| formula | space group | case | theory | remark | result |
|---|---|---|---|---|---|
| beta-Si3N4 | P63/m, hexagonal | Fe_i defect, spin-polarized, total moment 4 μB at charge state +2 and 3 μB at charge state +1 | r2SCAN | - | ΔQ in the one-dimensional configuration coordinate diagram (+2/+1) 0.76 amu^½ Å; largest atom displacement on changing charge state, +2/+1 0.06 Å |
| c-BAs | - | La_B defect, charge q = 0, with off-site relaxation of La, n_def = 1×10²⁰ cm⁻³ | r²SCAN + T-matrix and Boltzmann transport | this method missed its lab check; rough, as an atom is too loosely held to be harmonic; its structure depends on the supercell's size | mean phonon scattering rate at 1.5 THz due solely to defect-induced IFC changes 270 ns⁻¹; mean phonon scattering rate at 2 THz due solely to defect-induced IFC changes 10 ns⁻¹; mean phonon scattering rate at 3 THz due solely to defect-induced IFC changes 27 ns⁻¹; mean phonon scattering rate at 4 THz due solely to defect-induced IFC changes 120 ns⁻¹; mean phonon scattering rate at 6 THz due solely to defect-induced IFC changes 91 ns⁻¹; mean phonon scattering rate at 8 THz due solely to defect-induced IFC changes 91 ns⁻¹ |
| α-cristobalite SiO2(101) with 4.9 single silanols per nm² | - | N atom (in NH2; bonded to 2 H, and to O of the surface; accepting an H bond from O, donating an H bond to O) of reacted NH (turned into NH2 (with H from the slab, on O)), coverage 0.61 per nm² | r²SCAN ΔSCF on r²SCAN+rVV10 geometries | not checked against measurements; other products may be lower | N 1s core-level shift with respect to N bound to 3 H atoms in gaseous NH3 1.33 eV; initial-state N 1s chemical shift referenced to N bonded to 3 H atoms in the free NH3 molecule 3.03 eV; final-state contribution to the N 1s core-level shift relative to N bonded to 3 H in gas-phase NH3 -1.70 eV |
| amorphous InGaZnO4 of low density (5.24 g/cm³) | - | Ga atom (with a share of the trapped electrons; neighbours O at 1.86, 1.88 and 1.88 Å; nearest metal In at 2.70 Å; 3.15 Å from the defect) at interstitial H (charge -1; as a hydroxyl; nearest metals In at 2.4 Å, In at 2.5 Å, Zn at 2.6 Å, Zn at 2.8 Å and Ga at 3.1 Å) | HSE06 on r²SCAN geometries | such values missed their lab check; a learned potential made the glass; metals trap two of the electrons, and in HSE06 such forms are almost never as stable as charge +1; includes a lasting rearrangement of the glass | ⁷¹Ga quadrupolar coupling constant C_Q 12.7 MHz; asymmetry ηQ of the quadrupole coupling tensor 0.39 |
| a parallel bilayer of WS2 sliding from AbA BcB to AbA CaC stacking | - | under a vertical pressure of 1 GPa, sites lettered from the bottom, anions in capitals | r²SCAN+rVV10 | this method missed its lab check | Frenkel–Kontorova width of a shear-type domain wall 3.83 nm |
| SiH(NMe2)3 adsorbed on hydroxylated bixbyite Y2O3(111), with 3.1 bridging OH per nm² | - | coverage 0.52 per nm², intact | HSE06-D3//r²SCAN+rVV10 | not checked against measurements | adsorption energy E_ads (negative = exothermic) -1.51 eV |
| gaseous Te(OH)⁻ | - | anion of: hydroxotellurium | ωB97M-V//ωB97X-D3(BJ) | - | spin multiplicity of the lowest electronic state 1 |
| Pt | Fm-3m, cubic | free-standing [110] nanowire (d = 0.46 nm), 3 atoms in one repeat length | PBEsol | - | bond deficit of the ideal cut normalised to the bulk bond count (r_cut = 3.32 Å) 56 %; proportion of under-coordinated atoms in the unrelaxed, as-cut geometry 100 % |
| Cp adsorbed on Mo(111) | - | - | rev-vdW-DF2 | this method missed its lab check | E_f (vs. CH4(g), H2(g)) 3.61 eV |
| tetragonal (P42/nmc) ZrO2 co-doped with 6.25 at.% Sc and 6.25 at.% V (cation basis) | - | relaxed lattice parameters and positions (zero stress), one Zr28Sc2V2O64 SQS, no configurational averaging | r²SCAN+rVV10 | - | mean atomic charge of Sc from Bader analysis 2.15 e; mean atomic charge of Zr from Bader analysis 2.70 e; mean atomic charge of V from Bader analysis 2.32 e; mean atomic charge of O from Bader analysis -1.32 e |
| bare Cu(111) versus methylated amorphous SiO2 (SiOCH model) with 2.8 Si-CH3 per nm² and 1.4 OH per nm² | - | initial uptake of bis(ethylcyclopentadienyl)ruthenium after the inhibitor pivalic acid (100 Pa; a layer with a one-molecule gap in each cell wherever it stays), precursor supplied at 10 Pa | transition-state theory on r²SCAN+rVV10 (no better than guessing on published processes) | this method missed its lab check on sticking probabilities; first steps on ideal surfaces, not a film's selectivity; one patch of a glass that a learned potential made; the slab may have a lower form; this approach missed its lab check on selectivity; uptake on Cu(111) is rough; uptake on SiOCH may be too high | log10 of the uptake rate ratio of Cu(111) to SiOCH at 250 °C 10.7; log10 of the uptake rate ratio of Cu(111) to SiOCH at 350 °C 8.3 |
| bare MgO(100) slab | - | etch step PF3(g) → F (on 2 Mg) + PF2 (on 2 Mg and 1 O) (PF3 breaking its P-F bond), 1.41 nm² supercell | r²SCAN+rVV10 | the path starts from an adduct; the saddle covers only a later part of the step; the saddle may be that of another motion | zero-point correction to the activation barrier (from the start of the path) -0.01 eV |
| aqueous cleavage of the Al-O bond of [Al(OH)3-OSi(OH)3]⁻ (a cluster model of a silicate of Al) by water | - | hydrolyzed in pure water, 3 more waters included explicitly | LC-ωPBE-D3(BJ)/SMD//B3LYP-D4 | this method missed its lab check; the metal has fewer neighbors than in many solids, so may react far more easily than its film; the metal may hold too few waters; ωB97M-V's barriers on metals are below measured ones; forms with a further bridge, which can be much lower, were left out | Gibbs free energy of activation ΔG‡ at 25 °C for the greatest climb from the reactants or any previously reached minimum 67.4 kJ mol⁻¹; per-bond log10 TST rate (rate in s⁻¹) in water alone at T = 25 °C 1.0 |
| an O vacancy holding one H in amorphous Ga-Zn oxide (Ga:Zn = 1:5) | - | Fermi level at the conduction band minimum, against ½O2 and ½H2 | DD-PBE0 | a learned potential made the glass; not checked against measurements; some of its traps are shallow in r2SCAN, and may ionise in a larger cell | σ of the defect formation energy E^f over all sampled sites for q = -1 0.30 eV |
| HfCl4 adsorbed on zinc-blende ZnS(110), with one H2S for each top Zn, a third of them split into SH and H | - | coverage 0.82 per nm², intact | ωB97M-V//r²SCAN+rVV10 | not checked against measurements; at best metastable, as a reacted form is lower in r2SCAN+rVV10 | adsorption energy E_ads (negative = exothermic) -1.08 eV |
| the gas-phase dissociative ionization e⁻ + CH2NHMe → CH3NHCH⁺ + H + 2 e⁻ | - | parent molecule: methylaminomethyl radical | B2GP-PLYP-D3(BJ)//ωB97X-D3(BJ) | not checked against measurements | thermochemical threshold at 0 K 10.73 eV |